Computed values

Within HSE06//r²SCAN+rVV10, initially clean m-HfO₂(001) after O → 2 F exchange at 0.9 O/nm² (rearranged structure) (1.05 nm² surface cell) (remark: a rebuilt layer, which a real surface needn't reach) is found to have an E_v of the slab's upper half relative to E_vac of -8.60 eV and a LUMO level of the upper half of the slab relative to vacuum of -2.67 eV.